According to WC, NaLiZrF6 [P312] has a calculated energy gap of 6.98 eV.
According to HSE, MgPb2S2Se [I4/mmm] (at 2 GPa) has a calculated energy gap of 1.51 eV.
According to HSE, Ta8SiGe3 [P422] has a calculated energy gap of 0.00 eV.
According to RS-DDH, NaGaO2 (sodium metagallate) [I-42d] (-3% biaxial strain in the (100) plane, other dimensions held) has a calculated energy gap of 6.16 eV.